* L12 CrPd3 (Pm-3m): PBEsol volume 14.2 Å³ per atom